First-principles data

[VASP (PBE)] Ag deposited on Pd(100) at 285 K and 0.5 ML/s: step-down diffusion barrier = 0.469 eV, log10 of the number of islands per cm² = 12.85, seed-layer fraction not covered at 1 monolayers = 20.8 %, fraction of atoms that exchange places with seed atoms = 0.0 %
[PBE] Al on Al(100) at −2% strain, at 270 K and 0.05 ML/s: step-down diffusion barrier = 0.563 eV
[VASP (PBE)] Au deposited on Pd(100) at 390 K and 0.1 ML/s: step-down diffusion barrier = 0.497 eV, log10 of the number of islands per cm² = 12.22, seed-layer fraction not covered at 1 monolayers = 1.23 %, fraction of atoms that exchange places with seed atoms = 0.2 %
[VASP (PBE)] Cu deposited on Pd(100) at 320 K and 2 ML/s: step-down diffusion barrier = 0.515 eV, log10 of the number of islands per cm² = 13.49, seed-layer fraction not covered at 1 monolayers = 12.9 %, fraction of atoms that exchange places with seed atoms = 0.0 %